Compound & Case & Functional & Remark & Result \\
\hline
bare Ru(0001) surface & ordered monolayer of the phosphonic acid C10H6F17O3P (R-PO(OH)2 → RPO3* + H2, R = 1H,1H,2H,2H-perfluorodecyl), grafting density 3.17 molecules/nm², 2 per simulation cell & rev-vdW-DF2 & - & number of gauche bonds in the tails 0 per cell; mean number of bonds to the surface 3 per molecule; mean bond length from the molecule's O to the surface's Ru 2.06 Å \\
P at the Σ7 (321)[-111] STGB of bcc Mo & most stable interstitial site, solute coverage of 1 atom per 0.93 nm² & r2SCAN meta-GGA & this method missed its lab check & segregation energy from a substitutional site in bulk Mo (negative if bound) -1.58 eV \\